* hydroxylated wurtzite ZnO(0001) surface with 5.6 OH per nm² in bridge sites, surface O atom (bonded to H and 2 Zn; donating an H bond to O; 0.1 Å above the adsorbate-free surface's top heavy atom) beside intact adsorbed MeOH, coverage 0.92 × 10¹⁴ cm⁻²: PBEsol ΔSCF on r2SCAN+rVV10 geometries (remark: the slab has an unscreened polarization field; the slab's own field lowers the top's lines by roughly 0.2 eV against the substrate's; a bond of the surface opens) EB(O 1s) (adsorbate-free surface E_vac = 0, calibrated to one experimental line) 534.03 eV, O 1s binding energy shift relative to the substrate peak 0.51 eV
* pristine (0001) facet of Ru, ordered monolayer of the carboxylic acid C9H18O2 (R-COOH → RCOO* + ½ H2, R = octyl), 3.97 molecules/nm², 1 per cell: rev-vdW-DF2 (remark: this kind of calculation missed its lab check; such tilts were far too large) angle between the chain axis and the surface normal 49 deg
* amorphous SiO₂ with 4.1 OH/nm², reaction O-H* + HfCp2Me2 → O-Hf(C5H5)2Me* + CH4 (HfCp2Me2 = bis(cyclopentadienyl)dimethylhafnium), cell footprint 1.45 nm², gas pressure set to 10 Pa: transition-state theory on HSE06-D3(BJ)//r2SCAN+rVV10 (remark: not checked against measurements; one patch of a glass that a learned potential made; the slab has a lower form) kB T² d ln k_des/dT for the gaseous product at 250 °C 0.07 eV, log10 k_des (k_des in s⁻¹) for the gaseous product at 250 °C 11.9
* gas-phase dissociative ionization e⁻ + SnMe(OH)2 → Sn(OH)2⁺ + CH3 + 2 e⁻: CCSD(T)//ωB97X-D3(BJ) (remark: not checked against measurements) thermodynamic energy threshold E_thr at 0 K 10.30 eV
* 2×1-reconstructed Si₀.₅Ge₀.₅(100) surface, one H per dimer atom, after 1.6 H per square nanometre are replaced by Cl, surface area of 1.23 nm² per cell: r2SCAN+rVV10 (remark: one random arrangement of the alloy) broken backbonds per supercell 0.0
* Co/Si-terminated CoSi(100) with adsorbed CHNC(CH₃)NC: rev-vdW-DF2 (remark: this method missed its lab check) formation energy taking CH₄(g), NH₃(g) and H₂(g) as reference states 5.59 eV
* gas-phase dissociation NbO(OMe)2⁺ → Nb(OMe)2⁺ + O: ωB97M-V//ωB97X-D3(BJ) (remark: not checked against measurements; unsure, as CCSD(T) disagrees) energy change on dissociation at 0 K 6.55 eV
* B-doped 4H-SiC (P6₃mc, 1.56% of Si sites substituted, 7.6×10²⁰ cm⁻³), periodically repeated neutral dopants, h site coordinated by 4 C, r2SCAN lattice constants of the pristine host, site symmetry 3m, no SOC: TASK on r2SCAN geometries (remark: not checked against measurements) calculated bandgap of the undoped material 2.955 eV